Calculated properties

Crystal	System	Theory	Remark	Effective correlation energy U [eV]
interstitial O in amorphous InGaZnO4	at a site where it rests at charge 0 as a peroxide ion, with O bonded to Zn at 1.97 Å, Zn at 2.02 Å, In at 2.52 Å, and O bonded to Ga at 1.92 Å, In at 2.23 Å	DD-PBE0	a learned potential made the glass; not checked against measurements, and a related check on crystals missed; a single hole may be bound too weakly; one site in one model; a lower form of another sort isn't counted	-0.98